crystal & symmetry & case & theory & remark & result \\
\hline
monoclinic HfO2 & P2_1/c, monoclinic & sulfur–fluorine defect pair (S_{O}–F_{i}), charge +1, on the O site with 3 Hf at 2.04 to 2.14 Å, atom: S with 1 O at 1.72 Å and 5 Hf at 2.39 to 3.10 Å, part of the defect & HSE06 ΔSCF on r2SCAN geometries & such values missed their lab check, which had only other elements & S 2p XPS chemical shift vs. S on the O site (q = 0) 2.38 eV \\
diamond cubic Si & Fd-3m, cubic & arsenic–sulfur defect pair (AsSi–SSi), charge +1, atom: S with 3 Si at 2.27 to 2.28 Å, part of the defect & PBEsol ΔSCF on r2SCAN geometries & such values missed their lab check, which had only other elements; one k-point can split like atoms by about 0.3 eV; less sure, as charge may have moved towards the hole & S 2p XPS chemical shift vs. S on the Si site (q = 0) 0.18 eV \\
beta-Ga2O3 & C2/m & S on O's site next to a vacancy of O, charge 0, on the O site with 3 Ga at 1.84 to 1.94 Å, atom: S with 3 Ga at 2.23 to 2.27 Å and 4 O at 2.84 to 2.87 Å, part of the defect & HSE06 ΔSCF on r2SCAN geometries & such values missed their lab check, which had only other elements & S 2p XPS chemical shift vs. S on the O site (q = 0) -0.35 eV \\
2H-MoS2 & P6_3/mmc, hexagonal & fluorine–hydrogen defect pair (F_{S}–H_{i}), 2H polytype, at the measured lattice, charge 0, atom: S with 3 Mo at 2.39 to 2.41 Å, 3.7 Å from the defect & HSE06 ΔSCF on r2SCAN geometries & such values missed their lab check, which had only other elements & change in sulfur 2p binding energy from its perfect-crystal value -0.14 eV \\
2H-WS2 & P63/mmc & interstitial H, 2H polytype, at the measured lattice, charge +1, atom: S with 3 W at 2.40 to 2.44 Å, 2.4 Å from the defect & HSE06 ΔSCF on r2SCAN geometries & such values missed their lab check, which had only other elements & change in sulfur 2p binding energy from its perfect-crystal value 0.54 eV \\
a-Al2O3/ML-MoS2 & - & S atom (bonded to 3 Mo at 2.39 Å; 1.6 Å into the monolayer MoS2 from the interface) in a stack & HSE06 ΔSCF on HSE06+D3(BJ) geometries & atoms' shifts narrowly missed their lab check; one small model of the interface & core-level S 2p binding-energy shift (relative to the mean line inside the monolayer MoS2) 0.01 eV \\
wurtzite ZnO & - & sulfur–vacancy defect pair (SO–VO), charge +2, atom: S with 4 Zn at 2.21 to 2.28 Å, part of the defect & HSE06 ΔSCF on r2SCAN geometries & such values missed their lab check, which had only other elements & S 2p XPS chemical shift vs. S on the O site (q = 0) 1.08 eV \\
alpha-quartz SiO2 & - & sulfur–sulfur defect pair (SO–SO), charge 0, atom: S with 2 Si at 2.07 to 2.09 Å, part of the defect & PBEsol ΔSCF on r2SCAN geometries & such values missed their lab check, which had only other elements & S 2p XPS chemical shift vs. S on the O site (q = 0) -0.10 eV \\